formula & space group & system & functional & remark & result \\
\hline
Y$_{2}$FeAl$_{4}$Ge$_{2}$ & I4/mmm, no. 139 & Ge$_{Al}^{0}$ defect, 36-atom supercell, elemental reference states & DFT-r2SCAN & - & formation energy E$_{f}$ 0.25 eV \\
Cd$_{4}$As$_{7}$P & P1, no. 1 & - & mTASK & doubtful & orientationally averaged effective hole mass (harmonic average) 0.610 m_e \\
NaTaN$_{2}$ & I-42d, no. 122 & (110) facet, 3.8 Å slab & r2SCAN+D3(BJ)-ATM & - & ionization potential (IP) 4.07 eV \\
Ca$_{2}$Ni & Cmcm, no. 63 & - & MACE-MPA-0 (machine-learned potential) & - & heat of formation -0.10 eV/atom \\
IrPt$_{4}$Pd$_{3}$ & I4/mmm, no. 139 & - & DFT-PBEsol & - & cell volume per atom 14.7 Å^3/atom \\
In$_{2}$GaP$_{2}$Sb & Cm, no. 8 & (010) facet, 4.2 Å slab & DFT-r2SCAN & - & calculated minimum vertical band gap 1.873 eV \\
Ba$_{3}$InS$_{4}$Cl & I4/mcm, no. 140 & - & DFT-HSE06 & - & calculated maximum bandgap in the neighbourhood of the Fermi energy 3.899 eV; calculated E$_{LUMO}$ − E$_{HOMO}$ 3.899 eV \\
CoV & Pm-3m, no. 221 & - & DFT-r2SCAN & - & cell volume per atom 12.1 Å^3/atom \\
RbVN$_{2}$ & Fd-3m, no. 227 & - & DFT-PBEsol & - & heat of formation -0.82 eV/atom \\
Hf$_{2}$ZrSnSe$_{8}$ & P3m1, no. 156 & Br$_{Se}$ defect (site 3 of 8), 1 out of 24 & DFT-PBEsol & - & calculated E$_{LUMO}$ − E$_{HOMO}$ 0.000 eV \\
Hf$_{2}$GaN & R-3m, no. 166 & (11-20) facet, 9.5 Å slab & DFT-HSE06 & doubtful: it includes the strain energy of another functional's geometry & surface formation energy 1.98 J/m^2 \\
Ag3Cu & P4/nmm & (100) surface, 7.1 Å film & DFT-HSE06 & - & calculated energy band gap 0.00 eV \\
SnGe4S4Se & Cm & neutral S vacancy (site 4 of 4), 30-atom cell, from the pure elements & PET-OMat-S (machine-learned potential) & doubtful: it includes the strain energy of another functional's geometry & formation energy E$_{f}$ 1.80 eV \\
MAX-phase Zr$_{2}$InN & - & S$_{N}$ defect, 1 out of 8 & DFT-HSE06 & - & average DOS within approximately ±0.4 eV of the Fermi level 0.333 states/eV per atom \\
Ta2GaC MAX phase & P63/mmc & Al substituting for Ta, 1 in 16 & DFT-r2SCAN & - & average DOS within approximately ±0.4 eV of the Fermi level 0.321 states/eV per atom \\
MnFe$_{2}$Pt & I4/mmm, no. 139 & (100) facet, 7.2 Å slab & MS1 & not the ground state & work function Φ 4.27 eV \\
Zn$_{2}$In$_{2}$O$_{5}$ & R3m, no. 160 & (11-20) facet, 5.2 Å slab & HSEsol+SOC & - & ionization potential (IP) 6.37 eV \\
TaWS$_{2}$Se$_{2}$ & - & isolated sheet & r2SCAN+SOC & doubtful & work function Φ 5.87 eV \\
SrSnGeO$_{5}$ & C2/c, no. 15 & H$_{i}^{0}$ defect, supercell size: 32 atoms & DFT-PBEsol & - & largest host-atom relaxation distance 0.405 Å \\
In$_{2}$GaAlSb$_{4}$ & P-4m2, no. 115 & V$_{Sb}^{0}$ defect (next to 2 Ga and 2 In), 32-atom supercell, elemental reference states & DFT-r2SCAN & doubtful & formation energy E$_{f}$ 2.54 eV \\
Cu2HgSnS4 & I-42m & Ni substituting for Hg, 1 in 4 & r2SCAN+rVV10 & doubtful: the moment doesn't fit the electron count, so bands are partly filled on this k-mesh & net spin magnetisation per cell 1.778 Bohr magnetons; maximum spin magnetic moment on a single atom 1.081 Bohr magnetons \\
BaAg$_{2}$BSe$_{4}$ & I-42m, no. 121 & (100) facet, 17.0 Å slab & r2SCAN+D3(BJ)+SOC & doubtful: it includes the strain energy of another functional's geometry & surface formation energy 0.58 J/m^2 \\
SrFe2PAs & I4mm & - & DFT (LDA) & - & average DOS within approximately ±0.4 eV of the Fermi level 0.677 states/eV per atom \\
RbKCdO$_{2}$ & I4mm, no. 107 & - & DFT-HSE06 & - & cell volume per atom 23.6 Å^3/atom \\